First-principles data

- Hf6Al3CN2 in C2/m: r²SCAN average distance from N to its 6 nearest neighbors 2.245 Å, average distance from C to its 6 nearest neighbors 2.245 Å
- Sc4TiVNi6 in C2/m, in the unit cell of Sc4TiVPd6: PBEsol (remark: without LO-TO splitting) highest optical phonon frequency at Γ 256 cm^-1